Formula & Symmetry & Case & Method & Result \\
\hline
HoCoCd2Ga3 & P-4m2 & ε_biax = +3% in the (001) plane, all other strains zero & PBE & net magnetic moment μ 0.52 μB per atom \\
RuNiSi2 & P4/mmm & at 6 GPa & PBEsol & change in cell volume -2.357 % \\
SbSe3 & P4/mmm & on the lattice of AgSe3 & PBE & DOS near E_F (about ±0.2 eV) 0.489 states/eV per atom; average electron speed at the Fermi level 11.91 10⁵ m/s \\
HfZrTi2O8 & C222 & -1% biaxial strain in the (100) plane & r2SCAN & largest Zr–ligand distance in the first coordination shell 2.157 angstrom; lattice strain perpendicular to the (100) planes 1.169 % \\
KRbInNaCl6 & F-43m & - & r2SCANh & theoretical energy band gap 4.61 eV \\
K2PtC2 & P-3m1 & - & SCAN & effective mass of electrons 0.22 m_0 \\
ZnSiO3 & Pbcm & - & r2SCAN & effective mass of electrons 0.47 m_0 \\
pre-perovskite PbTiO3 & - & - & HSE06 & theoretical energy band gap 3.47 eV \\